When Au on Si's site near the interface of pseudomorphic Si0.75Ge0.25 on Si(001) (distance from interface 1 into Si0.75Ge0.25 = 2.1 Å, 4 bonds to Si) is calculated with HSE06 (remark: one site in one model), the net spin moment, q = -2 is 1 μB, the shortest bond length of the Au atom, to Si, charge state -2 is 2.371 Å, the IAO-based partial atomic charge on Au at total charge -2 is 0.64 e and the max. Hirshfeld spin per atom (Au, q = -2) is 0.20 μB.

We ran RPBE on r2SCAN geometries on the point defect Ni_Sc in ScAl [Pm-3m] (element-rich limits at μ_i = μ_i(pure element) or where a vacancy formation energy reaches zero, other compounds neglected) (remark: not checked against measurements; may not be converged with the cell's size) and found that its heat of solution of bulk nickel at the Sc-rich limit is 0.19 eV and its heat of solution of bulk nickel at the Al-rich limit is -0.68 eV.

We ran r2SCAN on r2SCAN+rVV10 geometries on a free-standing (100) slab of polar orthorhombic (Pca21) ZrO2 with 6 cation layers (Ps ∥ c, clean 1×2 surface supercell, 1 Nb_Zr and 1 N_O per 51 Å² cell, placed in cation layer 2) (remark: the same calculation in r2SCAN+rVV10 missed its lab check; the doped film is only metastable with the dopants in the middle) and found that its segregation energy relative to the film centre, negative if favourable is -0.153 eV per Nb.

When the band of the bend of OH bonded to Hf and Si (one mode per cell) at the reacting site after the step Ga-O-H* + HfCl4 → Ga-O-HfCl3* + HCl (earlier: GaMe3 binds at O-H and loses Me as CH4, then H2O replaces the grafted group's Me with OH, releasing CH4 (twice)) on SiO2(101) (α-cristobalite, 4.9 single silanols/nm²) (simulation cell of 1.6 nm²) is calculated with PBEsol (remark: not checked against measurements; another conformer than in r2SCAN+rVV10; the product may have lower forms), the IR intensity per cell from the dynamic dipole normal to the surface is 160 km/mol.

When one impact of a neutral 25 eV H atom on Si(100)-(2×1) with H-saturated dimers (1 H on each dimer Si) (impinging normally, impact parameters 1.92 Å (Si, 1.2 Å below the top) and 0.14 Å (Si, 2.5 Å below the top), slab 0 K, depth below the host's uppermost atom, negative if above) is calculated with r2SCAN molecular dynamics (remark: the pseudopotentials make the closest collision's repulsion too low; one trajectory, not a mean), the E_kin of the slab at 0.1 fs is 0.00 eV, the E_kin of the slab at 1 fs is 0.00 eV, the E_kin of the slab at 1.9 fs is 0.00 eV, the E_kin of the slab at 2.9 fs is 0.00 eV, the E_kin of the slab at 3.8 fs is 0.00 eV and the E_kin of the slab at 4.7 fs is 0.00 eV.

When an In atom (neighbours O at 2.08, 2.23, 2.24, 2.28 and 2.38 Å; H at 1.76 Å; nearest metal In at 3.06 Å; 1.76 Å from the defect) at interstitial H (charge -1; as H on metal; nearest metals In at 1.8 Å, In at 1.9 Å, In at 2.1 Å, Zn at 3.1 Å and In at 3.4 Å) in amorphous InZnO_x (In/Zn = 5/1) is calculated with r2SCAN ΔSCF (remark: not checked against measurements; a learned potential made the glass; the structure isn't a minimum in HSE06; usually not the lowest form at this charge; without the cell's charged background, about 0.2 eV higher per unit of positive charge), the E_B(In 3d) − ⟨E_B(In 3d, defect-free film)⟩ is 0.19 eV.

When GaN(10-10) passivated by one OH on each outermost Ga and one H on each outermost N, after replacing 6.1 OH per nm² by Br (cell area 0.99 nm²) is calculated with r2SCAN+rVV10 (remark: from a provisional projection), the mean ICOHP in the starting surface of the gallium–nitrogen back bonds that remain intact, surface Ga subsequently bonded to 1 added Br is -5.52 eV and the mean ICOHP of remaining gallium–nitrogen back bonds after the modification at surface Ga attached to 1 added Br is -5.42 eV.

When a recoiling O atom in Si2N2O (sinoite structure, axes c < b < a, bonded to 2 Si, 200-atom cell at 0 K, kicked along [-0.18 0.26 1], 61° from pointing at a bonded neighbour, on a line that passes 1.3 Å from the N atom 2.5 Å ahead, one trajectory after a recoil of 18.8 eV) is calculated with r2SCAN molecular dynamics, the ΔE_pot at 27.48 fs (relative to the pristine crystal) is 11.96 eV, the ΔE_pot at 41.64 fs (relative to the pristine crystal) is 15.63 eV, the ΔE_pot at 63.57 fs (relative to the pristine crystal) is 12.51 eV, the ΔE_pot at 92.56 fs (relative to the pristine crystal) is 12.41 eV, the ΔE_pot at 139.1 fs (relative to the pristine crystal) is 12.69 eV and the ΔE_pot at 208.52 fs (relative to the pristine crystal) is 11.89 eV.

We ran one-shot HSE06 on r2SCAN+rVV10 orbitals and geometries on a free-standing TiO2(101) thin film (rutile, P42/mnm, 6 cation layers) (2×1 cell, on both faces each of 1 O replaced by 2 Cl, 50 Å² cell) (remark: this method missed its lab check; the k-mesh can miss a band edge) and found that its ionization energy from the bulk VBM averaged over both surfaces is 8.79 eV.

When N on O's site next to Sc on Zr's site in monoclinic ZrO2 [P21/c] (in its lowest form at each charge) is calculated with HSE06 (remark: the supercell may bias an open shell's anisotropy; not checked against measurements), the lowest eigenvalue of the elastic dipole tensor in charge state +1, with the Fermi level at the VBM (positive for lattice expansion) is -0.8 eV, the P_2 (principal elastic dipole components ordered P_1 ≤ P_2 ≤ P_3, positive = expansive), q = +1, E_F = E_VBM is -0.1 eV and the largest principal value of the elastic dipole tensor in charge state +1 with the Fermi level at the VBM (positive for lattice expansion) is 6.3 eV.

When the recoil ejection of Ti from the surface of bare TiN(111), ending in Ti (single trajectory, topmost Ti bonded to 3 N atoms of the slab and given 7.34 eV of kinetic energy along the outward normal, 0.93 nm² supercell, T = 0 K) is calculated with r2SCAN molecular dynamics, the net potential-energy increase ΔE_p after 93.53 fs is 5.45 eV, the net potential-energy increase ΔE_p after 113.18 fs is 5.83 eV and the net potential-energy increase ΔE_p after 138.44 fs is 6.14 eV.

We ran rev-vdW-DF2 on the band of the rock of CH3 bonded to Si (the higher in wavenumber of 2 such; one mode per cell) at the reacting site after the step SiMe3* → SiMe2* + Me* (earlier: SiMe3(NMe2) dissociates at its bond to NMe2) on Ru(0001) with no preadsorbed species (simulation cell of 1.0 nm²) (remark: not checked against measurements; the product may have lower forms) and found that its IR intensity per cell from the dynamic dipole normal to the surface is 14 km/mol.

When a loss peak (mostly the O-H stretch of OH bonded to Al) in the infrared difference spectrum (after less before, reacting groups only, field normal to the surface, 20 cm-1 line width) of the step O-H* + SiMe3(NMe2) → O-SiMe3* + HNMe2 on (1-102)-oriented α-Al2O3 with a hydroxylated surface (4.1 terminal and 4.1 bridging OH sites/nm²) (simulation cell of 1.2 nm²) is calculated with r2SCAN+rVV10 (remark: such values missed their lab check in r2SCAN+rVV10; the product may have lower forms), the harmonic frequency is 3855 cm⁻¹.

When an extra Sb atom in amorphous Cu50Zr50 (relaxed from the largest voids, mean over sites) is calculated with r2SCAN (remark: not checked against measurements; a learned potential made the glass), the E_sol vs. bulk Sb is -0.77 eV.

When a Si atom (bonded to 1 P at 2.29 Å and 3 Si at 2.34 to 2.41 Å; bonded to the added P; 1.9 Å into the Si from the interface) at a Si dangling bond (backed by three Si, a model of the Pb1 centre) with P in place of the Si (charge 0; 0.6 Å into the Si from the interface) in a stack of SiO2/Si(001) stack is calculated with r2SCAN ΔSCF on HSE06 geometries (remark: atoms' shifts narrowly missed their lab check; one small model of the interface; the frozen core made Si's shifts 12% too large in test molecules), the Si 2p core-level shift relative to the mean binding energy inside defect-free Si is 0.31 eV.

When one F atom on free-standing monolayer H-phase MoS2 with a single S → O substitution in the upper S layer is calculated with RPBE-D3(0) on r2SCAN+rVV10 geometries (remark: r2SCAN+rVV10 missed the one such barrier measured; partly strain, at r2SCAN+rVV10's lattice constant), the energy at the transition state for passing through, with respect to adsorption on the pristine sheet is 3.45 eV.

When the point defect W_Ge in Ge (at the measured lattice, charge 0, spin 1, about Td symmetry, nucleus: W with 4 Ge at 2.48 Å, part of the defect and with the most spin) is calculated with r2SCAN on HSE06 geometries, the N↑ − N↓ in the atom's Voronoi cell is 1.656 electrons.

When an ordered monolayer of the thiol C6H6S (R-SH → RS* + ½ H2, R = phenyl) on bare (110)-oriented copper surface (coverage 3.19 molecules nm⁻², 2 per surface cell) is calculated with BEEF-vdW on rev-vdW-DF2 geometries (remark: not checked against measurements), the work function of the unfunctionalized surface is 4.65 eV.

We ran RPBE + harmonic transition-state theory on rescaled r2SCAN geometries and vibrations on boron interstitial migration in HfC [Fm-3m] (exposed to B2H6 and H2 at 1 bar each, extrapolated from infinite dilution, ignoring compound formation) (remark: not checked against measurements) and found that its log10 P (permeability in atoms/m/s, T = 100 °C) is -18.2, its log10 P (permeability in atoms/m/s, T = 400 °C) is 2.2 and its log10 P (permeability in atoms/m/s, T = 800 °C) is 11.8.

When a C atom (in C5H7O2, which has no bond to the surface; bonded to O and 2 C; one of 2 alike) of reacted acetylacetone (enol) (split into C5H7O2 (with no bond to the surface) and H (on N)) on Si3N4(0001) (β phase, NH2: 6.0 nm⁻², NH: 6.0 nm⁻²) (0.67 nm⁻² coverage) is calculated with PBEsol ΔSCF on r2SCAN+rVV10 geometries (remark: not checked against measurements; other products may be lower), the core-level C 1s binding-energy shift relative to C bonded to O and 2 C in gaseous Hacac, C-O 1.25 Å, C-C 1.43 to 1.50 Å is -2.40 eV.

When gaseous GaMe2(iPr-amd) (name: (N,N'-diisopropylacetamidinato)dimethylgallium) is calculated with G0W0@ωB97X-D3(BJ)//ωB97X-D3(BJ) (remark: not checked against measurements), the negative of the energy of occupied level 20 relative to vacuum, counted from the highest, degenerate levels grouped is 20.2 eV, the negative of the energy of occupied level 21 relative to vacuum, counted from the highest, degenerate levels grouped is 21.2 eV, the negative of the energy of occupied level 22 relative to vacuum, counted from the highest, degenerate levels grouped is 22.3 eV, the negative of the energy of occupied level 23 relative to vacuum, counted from the highest, degenerate levels grouped is 23.5 eV, the negative of the energy of occupied level 24 relative to vacuum, counted from the highest, degenerate levels grouped is 23.6 eV and the negative of the energy of occupied level 25 relative to vacuum, counted from the highest, degenerate levels grouped is 24.3 eV.

When a free-standing (0001) slab, 1.3 nm thick, of TaN [P-6m2] (9 atomic layers, Ta-terminated on both sides, ordered Cl adlayer of 6.7 atoms/nm² on the top surface) is calculated with PBEsol on rescaled r2SCAN geometries (remark: a slightly lower magnetic state may exist), the DOS at E_F per conductor atom is 0.217 states/(eV atom).

When the reaction SiClF2* → SiF2* + Cl* on Si/Ti-terminated Ti5Si3(0001) is calculated with harmonic transition-state theory on rev-vdW-DF2 (remark: this method missed its lab check on barriers; the program warned about an electronic state), the log10 of the forward rate coefficient in s⁻¹ at 200 °C is 4.3, the log10 of the forward rate coefficient in s⁻¹ at 300 °C is 5.8, the log10 of the forward rate coefficient in s⁻¹ at 400 °C is 6.8 and the log10 of the site-normalized backward rate constant in s⁻¹ at unit coverages, 300 °C is -5.1.

We ran r2SCAN+rVV10 on the reaction OH* + H* → H2O(g) (recombinative desorption) at an adatom and the nearest rest atom (N-H and Al-OH) on otherwise hydrogen-covered (0001) surface of AlN in its (2 × 2) reconstruction with nitrogen adatoms (surface supercell of 1.00 nm²) (remark: other bonds change too) and found that its difference in zero-point energy between the separated products and the reactant state (products minus reactant) is -0.07 eV.

When SiH2CH3 adsorbed on a silicon-terminated NbSi2(10-12) slab precovered with 6.5 bromine atoms per nm² (A = 1.53 nm²) is calculated with rev-vdW-DF2 (remark: this method missed its lab check on clean surfaces; the surface itself rearranges), the energy of formation from CH4(g), SiH4(g) and H2(g) is 0.01 eV and the adsorption energy penalty vs. the clean surface (positive = weaker binding) is 0.86 eV.

We ran rev-vdW-DF2 on CH2C(C)C(C)CH2 adsorbed on the Al/Ru-terminated RuAl(110) surface and found that its Bader net charge Q_ads is -1.65 e, its adsorbate-induced work function change, one adsorbate per 1.01 nm² is -0.38 eV and its highest adsorbate normal-mode frequency (harmonic approximation) is 3115 cm⁻¹.

We ran r2SCAN on an In atom (bonded to 5 O; 2.89 Å from the defect) at an O vacancy (charge 0; the missing O was bonded to 2 In and 1 Ga; nearest metals Ga at 1.6 Å, In at 1.7 Å, In at 2.7 Å, In at 2.9 Å and Ga at 3.4 Å) in amorphous InGaO_x (In/Ga = 1/2) (remark: such values missed their lab check, which had only other elements; a learned potential made the glass) and found that its ¹¹⁵In NMR quadrupolar coupling parameter C_Q is 194 MHz and its electric field gradient asymmetry parameter is 0.86.

We ran r2SCAN on copper interstitial at the P-core Lomer edge dislocation in InP [F-43m] (Burgers vector 1/2⟨110⟩, line along ⟨110⟩, glide plane (001), core structure: 5/7 ring, one defect per 16.7 Å of line) (remark: the crystal between the cell's cores is strongly sheared) and found that its distance between Cu and its closest neighboring atom at the core, charge +1 is 2.31 Å, its Löwdin Q(Cu), core site, charge state +1 is 0.81 e, its separation between the most favourable binding site and the centre of the dislocation core in charge state +1 is 13.9 Å and its excess Voronoi cell volume in the defect-free core at its preferred segregation site (charge state +1) is 0.5 %.

We ran LC-ωPBE-D3(BJ)/SMD//B3LYP-D4 on Ti-O bond breaking by acid hydrolysis (H3O⁺, aqueous) in the TiF3-OTi(OH)3 cluster model of TiO2 (with 3 extra water molecules treated explicitly, 1 mol L⁻¹ etchant, via hydrolysis) (remark: this method missed its lab check; includes the metal's uptake of water; the metal may hold too few waters; forms with a further bridge, which can be much lower, were left out) and found that its relative Gibbs energy of the pre-reactive complex (25 °C, separated reactants as zero) is -33.7 kJ mol⁻¹, its free energy change from the separate reactants to the Ti-O bond-breaking transition state at 25 °C is 9.6 kJ mol⁻¹ and its product-complex free energy at 25 °C, referenced to the free reactants is 4.9 kJ mol⁻¹.

We ran HSE06 ΔSCF on r2SCAN geometries on a metal with a share of the trapped electrons at an O vacancy holding one H (charge -1; with two electrons trapped on metals) in glassy InGaZnO4 (remark: not checked against measurements; a learned potential made the glass; without the cell's charged background, about 0.2 eV higher per unit of positive charge; some sites may ionize in a larger cell; some sites aren't minima in HSE06; some sites include a lasting rearrangement of the glass; most sites are probably less stable than at charge +1) and found that its avg. ΔBE(Ga 2p) (36 Ga sites, vs. mean Ga BE of the defect-free film) is -0.63 eV, its minimum Ga 2p core-level shift (CLS) across 36 Ga sites, referenced to the mean Ga binding energy in the defect-free film is -1.24 eV and its Ga 2p BE shift vs. the defect-free film's Ga mean (highest of 36 sites occupied by Ga) is -0.04 eV.

We ran r2SCAN on GaSb [F-43m] ((111)[11-2] shear at a constant hydrostatic pressure of 8 GPa, other stress components relaxed, stress and strain relative to the hydrostatic state) and found that its strain normal to the shear plane at 1.4% shear strain is 0.0 %, its strain normal to the shear plane at 3.5% shear strain is 0.0 %, its strain normal to the shear plane at 7% shear strain is 0.1 %, its strain normal to the shear plane at 10.5% shear strain is 0.1 %, its strain normal to the shear plane at 14% shear strain is 0.1 % and its strain normal to the shear plane at 17.5% shear strain is 0.0 %.

We ran PBEsol on a sheet of NbOI2-type TaOClI, Cl side up and I side down (initialized with a polar distortion and relaxed) (remark: the same calculation in r2SCAN+rVV10 missed its lab check; it has no polar well) and found that its polar displacement of the metals along the metal-oxygen chain axis is 0.000 Å.